Calculated properties

According to r²SCAN, a Zn atom (bonded to 3 O and 1 H; to 4 O without the defect; 1.77 Å from the defect) at an O vacancy holding one H (charge +1; as H on metal; the missing O was bonded to 2 Ga and 1 Zn; nearest metals Ga at 1.8 Å, Zn at 2.0 Å, Ga at 2.8 Å, In at 2.9 Å and In at 3.4 Å) in non-crystalline InGaZnO4 (remark: not checked against measurements; a learned potential made the glass; includes a lasting rearrangement of the glass; without the cell's charged background, about 0.2 eV higher per unit of positive charge; with the core hole its sign may differ) has a Zn 1s binding energy shift without final-state effects, relative to the Zn average in the defect-free film of 0.90 eV and a defect-induced initial-state shift in the Zn 1s binding energy of the same atom of 0.40 eV.